Formula & Symmetry & System & Method & Surface formation energy [J m⁻²] \\
\hline
MnP-type IrSi & Pnma & (001) surface, 6.3 Å film & PBEsol & 2.4 \\